DFT results

Within GGA-PBEsol, Sn on the Al site (next to 6 Al, 4 Fe and 4 Ni) in Al3Fe2Ni (P4/mmm, no. 123) (1-in-12 replacement) is found to have a ΔE_sub of 1.40 eV.

Within GGA-PBEsol, Ta on the Sc site in IrSc4Zn3 (P4/mmm, no. 123) (1-in-16 replacement) is found to have a ΔE_sub of 1.17 eV.

Pt substituting for Bi in rhombohedral Bi2Se3 (R-3m) (1 in 14) was studied in r2SCAN+rVV10, where its ΔE_sub equals 1.55 eV.

Within r²SCAN, C on the N site (site 3 of 5) in AlAs3Ga7N5 (P1, no. 1) (1-in-10 replacement) (remark: doubtful) is found to have a ΔE_sub of 0.92 eV.

Within GGA-PBEsol, In on the Ru site in ruthenium dinitride (RuN2) (Pnnm, no. 58) (1-in-8 replacement) is found to have a ΔE_sub of 1.10 eV.

Within optB88-vdW, Se on the S site (next to 2 Au) in AuLaS2 (Pc, no. 7) (1-in-16 replacement) (remark: doubtful: it includes the strain energy of another functional's geometry) is found to have a ΔE_sub of 0.58 eV.

Se substituting for As in In4NP2As (Pm) (1 in 4) was studied in r²SCAN, where its ΔE_sub equals -0.95 eV.

Within GAM, Sb substituting for Te (site 1 of 3) in WMoSTe3 (Cm) (1 in 12) (remark: doubtful: it includes the strain energy of another functional's geometry) is found to have a ΔE_sub of 1.04 eV.